First-principles data

compound; symmetry; case; functional; remark; result; expt.
ZrB3; P-3m1; -; r2SCAN; -; "mass density 5.18 g cm⁻³; decomposition energy (negative if stable) 127 meV atom⁻¹; atomisation energy per atom 6.74 eV/atom; Fermi-level density of states 0.10 per eV per atom"; -
TiTa₂Co₉(0001) surface; P-3m1; -; r2SCAN; -; E_surf 2.52 J/m²; -
GeO2; C2/m; -; GW (G₀W₀@r²SCAN); -; calculated energy band gap 4.85 eV; GeO2 (rutile, P42/mnm): band gap 4.68 eV
LiClO₄(011) surface; Pnma; -; r2SCAN; -; E_surf 0.18 J/m²; -
wurtzite AlN; P63mc; -; r2SCAN; -; "mass density 3.27 g cm⁻³; decomposition energy (negative if stable) -1623 meV atom⁻¹; atomisation energy per atom 5.82 eV/atom"; density 3.3 g/cm³ (wurtzite, 298 K), cohesive energy 267 kcal/mol
VFe(103) surface; I4/mcm; -; PBEsol; -; E_surf 2.63 J/m²; -
Cr₃NiGe₄; R3; -; r2SCAN; -; net magnetic moment μ 0.00 μ_B/atom; -
ScMnInBi3; P4/mbm; -; r²SCAN+rVV10; -; "maximum on-site magnetic moment 3.84 μB; J_s 0.00 T; magnitude of the spin polarization at the Fermi level 0.00 %; FM stabilisation energy against the most favourable competing order -128 meV per magnetic atom"; -
Mg₃O₂S; C2/m; -; r²SCAN+rVV10; -; "mass density 2.71 g cm⁻³; decomposition energy (negative if stable) 71 meV atom⁻¹; atomisation energy per atom 4.88 eV/atom"; -
ZnSiSb₂; R3m; -; r²SCAN+D4; -; V/N 27.4 Å³/atom; -
LaCuZrN₂; P4/mmm; -; r2SCAN; -; V/N 17.4 Å³/atom; -
Ti4Mn4Al; P3m1; -; r²SCAN+DMFT at 600 K with a fixed double counting, paramagnetic; -; "DMFT spectral gap in the paramagnetic state 0.0 eV; largest instantaneous local magnetic moment along one axis from DMFT 2.21 μB; maximum persistent local moment μ_loc (one Cartesian component, paramagnetic DMFT) 0.93 μB"; -
Ni₁₆O₁₅(OH)₂; P-3m1; -; r²SCAN+U+rVV10; -; "mass density 6.52 g cm⁻³; decomposition energy (negative if stable) 6 meV atom⁻¹"; -
Bi₂VTe₅; P-1; -; r²SCAN+rVV10; the magnetic order is undecided; net magnetic moment μ 0.20 μ_B/atom; -
GdInO₂; Pmmn; -; r2SCAN; -; "mass density 6.67 g cm⁻³; decomposition energy (negative if stable) 224 meV atom⁻¹; atomisation energy per atom 5.51 eV/atom; Fermi-level density of states 0.11 per eV per atom"; -
NiPd₂Au; P4/mmm; -; PBEsol; -; formation energy 0.02 eV/atom; -
Zn₇FeGaO₁₀; R3m; -; r²SCAN+U; -; bulk modulus B 163 GPa; -
ordered Bi₂Te₀.₅S₂.₅; Pmc2₁; -; r²SCAN+rVV10; -; net magnetic moment μ 0.00 μ_B/atom; -
BaMoAgP₃; P1; spin-restricted; r2SCAN; -; "mass density 5.44 g cm⁻³; atomisation energy per atom 4.08 eV/atom; Fermi-level density of states 0.361 per eV per atom"; -
FePdPt; Cmmm; -; r2SCAN; -; "μ0H_a (r2SCAN, self-consistent) 7.2 T; magnetic hardness parameter κ (self-consistent r2SCAN) 1.82; upper bound on (BH)_max from self-consistent r2SCAN 236 kJ/m³; magnetization μ_0M (r2SCAN) 1.09 T"; -
TiMo₂N₄; Pnnm; -; BEEF-vdW; -; net magnetic moment μ 0.00 μ_B/atom; -
Sc₇Si₃; R-3; -; r2SCAN; the magnetic order is undecided; "maximum on-site magnetic moment 0.33 μB; J_s 0.09 T; magnitude of the spin polarization at the Fermi level 11 %; FM stabilisation energy against the most favourable competing order -1 meV per magnetic atom"; -
Sc₃InSe₆; P-6m2; -; r²SCAN+rVV10; -; calculated smallest direct gap 0.35 eV; -
MoF₃(210) surface; Pm-3m; -; r²SCAN+U; may be polar; E_surf 1.06 J/m²; -